Calculated properties

Within DFT (PBEsol), Fe2 Sb2 Sr1 in P-3m1 (at the lattice parameters of SrMn2Sb2) (remark: without LO-TO splitting) is found to have a highest phonon wavenumber at q = 0 (without LO–TO splitting) of 255 cm^-1.
Be1 S2 Zn1 in P-4m2 was studied in DFT (PBEsol), where its ΔEf equals -0.94 eV per atom.
Hf1 Mo2 Si2 Zr1 in Cm was studied in optB88-vdW (remark: doubtful: it includes the strain energy of another functional's geometry), where its ΔEf equals -0.47 eV per atom.
Within DFT (PBEsol), O1 Sc4 in Pm-3m is found to have a lowest zone-centre optic mode frequency (negative when imaginary) of 213.2 cm^-1.
In experiments on BiSBr (Pnma), the optical gap is 1.96 eV (optical absorption). Within r2SCAN50, bismuth thiobromide in P63mc is found to have a computed VBM–CBM gap of 4.32 eV.
Cu4 K1 Nb2 S8 Tl1 in Pm (-2% biaxial strain parallel to (100)) was studied in hybrid DFT (HSE06), where its computed smallest direct gap equals 2.500 eV.
Within SOGGA, CaSn2Bi in P4/mmm is found to have a cell volume per atom of 26.9 Å^3/atom.
Z-phase NbCrN (ε_[001] = -2%, uniaxial) was studied in MACE-MPA-0 (machine-learned potential), where its lowest zone-centre optic mode frequency (negative when imaginary) equals 115.7 cm^-1.
C1 Hf1 Sb1 Ta1 in P-6m2 was studied in DFT (PBEsol) (remark: without LO-TO splitting), where its highest phonon wavenumber at q = 0 (without LO–TO splitting) equals 615 cm^-1.
As measured, LiInS2 (Pna21) has a density of 3.44 g/cm³ (single crystal, annealed, rose-coloured). lithium indium disulfide in R3m was studied in DFT (PBEsol), where its mass per unit volume equals 3.448 g/cm^3, its average nearest-neighbor distance ⟨dNN⟩ equals 2.400 Å, its unit-cell edge length a equals 3.971 Å, its c equals 19.66 Å and its average of the 4 shortest interatomic distances from the Li site equals 2.405 Å.
Within r2SCAN+rVV10, As2 Ge1 S1 Te3 in R3m (at the lattice parameters of GeSb2STe3) is found to have a density of states within about 0.2 eV of the Fermi energy of 0.042 states/eV per atom.
Within r2SCAN+SOC, Ag2 Ba1 Sn1 Zn1 in Imm2 is found to have a ΔEf of -0.32 eV per atom.